First-principles data

We ran MACE-MPA-0 (machine-learned potential) on the (100) surface of intermetallic WPd3 (space group I4/mmm, No. 139) (5.8 Å thick film) and found that its surface formation energy is 2.10 J m⁻².
We ran r²SCAN+rVV10+SOC on the (001) surface of Ti2NbAl9 (space group Immm) (5.7 Å film) (remark: doubtful: it includes the strain energy of another functional's geometry) and found that its surface formation energy is 2.15 J m⁻².
When the (100) surface of SrRuSn3 (space group I4mm) (4.8 Å film) is calculated with r²SCAN+SOC, the surface formation energy is 0.79 J m⁻².
We ran PET-OMat-S (machine-learned potential) on the (100) surface of As2F2OSr2Ti2 (space group I4/mmm, No. 139) (8.0 Å thick film) and found that its surface formation energy is 0.87 J m⁻².
When the (110) surface of LaZnSi (space group I41md) (4.5 Å film) is calculated with hybrid DFT (HSE06) (remark: doubtful: it includes the strain energy of another functional's geometry), the surface formation energy is 1.16 J m⁻².
We ran hybrid DFT (HSE06) on the (11-20) surface of intermetallic Sr6Pt2Au (space group P-31m, No. 162) (11.1 Å thick film) (remark: doubtful: it includes the strain energy of another functional's geometry) and found that its surface formation energy is 0.57 J m⁻².
When the (100) surface of BaAgSn (space group P4/nmm) (9.7 Å film) is calculated with SevenNet-l3i5 (machine-learned potential), the surface formation energy is 0.45 J m⁻².
When the (100) surface of HgP2 (mercury phosphide) (space group Pna21, No. 33) (19.6 Å thick film) is calculated with HISS (remark: doubtful: it includes the strain energy of another functional's geometry), the surface formation energy is 0.40 J m⁻².
We ran DFT (r2SCAN) on the (010) surface of Pd3Ag4 (space group Immm) (5.9 Å film) and found that its surface formation energy is 1.37 J m⁻².
We ran hybrid DFT (HSE06) on the (101) surface of ZrMoN (zirconium molybdenum nitride) (space group P4/nmm, No. 129) (11.8 Å thick film) (remark: doubtful: it includes the strain energy of another functional's geometry) and found that its surface formation energy is 3.44 J m⁻².
When the (11-20) surface of intermetallic TaMo6 (space group R-3, No. 148) (11.8 Å thick film) is calculated with DFT (r2SCAN), the surface formation energy is 3.28 J m⁻².
We ran DFT (r2SCAN) on the (311) surface of fluorite-type AuIn2 (7.9 Å thick film) and found that its surface formation energy is 0.80 J m⁻².
When the (101) surface of intermetallic Cr5Rh (space group P4/mmm, No. 123) (10.8 Å thick film) is calculated with DFT-PBEsol (remark: doubtful), the surface formation energy is 3.18 J m⁻².
When the (110) surface of intermetallic Cr4Al (space group I4/m, No. 87) (18.1 Å thick film) is calculated with DFT (r2SCAN) (remark: doubtful: it includes the strain energy of another functional's geometry), the surface formation energy is 3.69 J m⁻².
When the (010) surface of intermetallic Pt5AgZn6 (space group Cmmm, No. 65) (6.0 Å thick film) is calculated with DFT-PBEsol, the surface formation energy is 1.73 J m⁻².
When the (10-10) surface of intermetallic IrZnGa (space group P-62m, No. 189) (8.2 Å thick film) is calculated with PET-OMAD-S (machine-learned potential), the surface formation energy is 1.55 J m⁻².